DFT results

Compound	Space group	System	experiment	Theory	Remark	Result
RuPdP	F-43m	-	-	MACE-MPA-0 (machine-learned potential)	-	aggregate compressional wave velocity VP 5.704 km s⁻¹; vt (polycrystal) 2.689 km s⁻¹; Debye temperature ΘD from the average sound velocity 368.3 K
NaAgGaAlO4	I-4	-	-	vdW-DF3-opt2	-	cell volume per atom 13 Å^3/atom
ordered Ga0.875Al0.125P0.75As0.25	Cmm2	Te substituting for As (Te_{As}), 1 of 4 replaced	-	DFT-PBEsol	-	theoretical largest Eg near the Fermi energy 1.111 eV; theoretical energy gap between occupied and unoccupied states 0.000 eV
H6Cu3NiO6Cl2	R-3m	neutral vacancy on the O sublattice (V_{O}), 36-atom supercell, referenced to the pure elements	-	DFT (LDA)	doubtful: it includes the strain energy of another functional's geometry	E_f 3.7 eV
GaN	P42/mnm	Al substituting for Ga (Al_{Ga}), 1 of 16 replaced	undoped GaN (P63mc): band gap 3.4 eV (bulk)	DFT-HSE06	-	theoretical largest Eg near the Fermi energy 3.305 eV; theoretical energy gap between occupied and unoccupied states 3.305 eV
PdBiSe	P3m1	neutral Se-on-Pd antisite defect (Se_{Pd}), 27-atom supercell, referenced to the pure elements	-	r²SCAN+SOC	doubtful: it includes the strain energy of another functional's geometry	E_f 0.8 eV
Sc5InAl2	I4/mcm	neutral vacancy on the Sc sublattice (V_{Sc}) (12-fold site), 32-atom supercell, referenced to the pure elements	-	DFT-r2SCAN	-	E_f 2.3 eV
RhNi	I41/amd	(100) surface, 3.6 Å film	-	DFT (LDA)	-	net magnetization 0.3 Bohr magnetons per atom
ordered Sn0.25Ge0.75Te	Pm	neutral vacancy on the Ge sublattice (V_{Ge}) (site 3 of 3), supercell of 32 atoms	-	DFT-HSE06	-	theoretical largest Eg near the Fermi energy 0.623 eV; theoretical energy gap between occupied and unoccupied states 0.000 eV
PtSSe	Cm	-	-	rVV10	-	mean density of states in a window of roughly ±0.4 eV centred on EF 0.190 states/eV per atom; G_Hill 31.49 GPa; Young's modulus E in the Hill approximation 78.11 GPa; Poisson's ratio (Hill) 0.240
Co3Zn2Ge2	-	(0001) film, ~13 Å thick, indexed on the ordered crystal's axes, outermost Zn replaced by Ag	-	DFT-PBEsol	-	vacuum work function 4.0 eV
(11-20)-oriented ScInS2 surface	R-3m	d_slab = 7.4 Å	-	DFT-PBEsol	-	valence band maximum below the vacuum level 4.6 eV